Computed values

| Compound | System | Functional | Remark | Result |
|---|---|---|---|---|
| hydrogen adatom on phosphorus-precovered iridium (111) (5.0 × 10¹⁴ P atoms/cm²) | 1.61 nm² surface supercell | optB88-vdW//rev-vdW-DF2 | the same calculation in rev-vdW-DF2 missed its lab check on clean surfaces | formation energy with H2(g) as the reference state -0.37 eV |
| Cl on O's site in amorphous In-Ga-Zn oxide (In:Ga:Zn = 3:2:1) | mean over sites, Fermi level at the conduction band minimum, against ½Cl2 and ½O2 | r2SCAN meta-GGA | a learned potential made the glass; not checked against measurements | defect formation energy, q = +1 1.57 eV |
| single O atom bound to the Co/Si-terminated CoSi(100) slab already carrying 15.4 extra Si adatoms per nm² | 1.17 nm² surface supercell | rev-vdW-DF2 | this method missed its lab check on clean surfaces | E_f (vs. H2O(g), H2(g)) -1.41 eV; weakening of adsorption relative to the clean surface (positive if weaker) -0.96 eV |
| CH2C(C)C(C)CHO adsorbate on Ru(0001) | - | rev-vdW-DF2 | this method missed its lab check | reaction energy to form it from the gases CH4, H2O and H2 6.20 eV |